| compound | system | theory | remark | number of contacts per unit area between film O and electrode N atoms [per nm²] | minimum d(O–N) across the interface (film O, electrode N) [angstrom] | mean contact distance d(O_film–N_electrode) [angstrom] | number of contacts per unit area between film O and electrode Ti atoms [per nm²] | minimum d(O–Ti) across the interface (film O, electrode Ti) [angstrom] | mean contact distance d(O_film–Ti_electrode) [angstrom] |
|---|---|---|---|---|---|---|---|---|---|
| TiN/o-Hf0.5Zr0.5O2/TiN stack in short circuit ((001)-oriented Pca2_1 film, N-terminated (111) electrodes) | 8 cation planes thick, ordered alloy, rock-salt TiN strained to fit the film, abrupt single-domain model, polarization counted from cubic fluorite, with 1/2 O removed for each outermost cation at its top interface, polarized away from the top interface, at the interface that the polarization points away from | r2SCAN+rVV10 | not checked against measurements | 1.3 | 1.38 | 1.38 | 3.8 | 1.83 | 1.94 |